First-principles data

According to r2SCAN+U, CuGaTiO4 [C2/m] (no spin) has a formation energy per atom of -2.2 eV per atom. According to HSE06+D3, AlSiS3 [R-3] has a formation energy per atom of -0.9 eV per atom. According to r2SCAN, tetragonal MgCdZnAs2 [No. 142] has a formation energy per atom of -0.4 eV per atom. According to r2SCAN+rVV10, monoclinic Zr6BeAl3C8 [No. 6] has a formation energy per atom of -0.8 eV per atom. At the r2SCAN level, tetragonal Li10Ca9La6Mg4Au16Te15 [No. 123] shows a formation energy per atom of -1.2 eV per atom. According to r2SCAN, tetragonal Sr7Bi2F10 [No. 139] has a formation energy per atom of -3.6 eV per atom. At the r2SCAN level, tetragonal MgZnGe2As4 [No. 82] shows a formation energy per atom of -0.3 eV per atom. According to r2SCAN+U, LuCu6Ta7O22 [P2/c] has a formation energy per atom of -2.6 eV per atom. At the r2SCAN+U level, CdZnNi2Pt2O8 [C2221] shows a formation energy per atom of -1.1 eV per atom. At the PBEsol level, orthorhombic YNi2CuBe2 [No. 65] shows a formation energy per atom of -0.4 eV per atom. When CdSnP2 (I-42d) is measured, the formation enthalpy is -0.233 eV/atom. At the HSE06 level, chalcopyrite CdSnP2 [I-42d] shows a formation energy per atom of -0.2 eV per atom. At the r2SCAN level, tetragonal Sc2Mo7Ni [No. 123] shows a formation energy per atom of -0.1 eV per atom. According to r2SCAN, orthorhombic MoRuSi [No. 62] has a formation energy per atom of -0.4 eV per atom. According to r2SCANh, sulvanite Cu3VS4 [P-43m] has a formation energy per atom of -0.8 eV per atom. According to PBEsol, trigonal DyMg2Rh3 [No. 164] has a formation energy per atom of -0.6 eV per atom. At the r2SCAN level, orthorhombic GaAlP2 [No. 26] shows a formation energy per atom of -0.6 eV per atom. According to HSE06+D3, monoclinic PbSbS2F [No. 12] has a formation energy per atom of -1.0 eV per atom. According to r2SCAN+rVV10, tetragonal Cs2Cd3Te4 [No. 132] has a formation energy per atom of -0.9 eV per atom. According to r2SCANh, CrNbVO6 [P312] has a formation energy per atom of -2.7 eV per atom. At the HSE06 level, rhombohedral In6MoO12 [No. 148] shows a formation energy per atom of -1.6 eV per atom. At the r2SCAN+rVV10 level, orthorhombic Rb2BrCl5 [No. 31] shows a formation energy per atom of -1.3 eV per atom. According to HSE06, monoclinic Na3BSe3 [No. 14] has a formation energy per atom of -0.9 eV per atom. At the r2SCAN level, monoclinic LiAgAl2Te4 [No. 7] shows a formation energy per atom of -0.6 eV per atom. At the r2SCAN level, tetragonal TiNiCu2 [No. 139] shows a formation energy per atom of -0.2 eV per atom.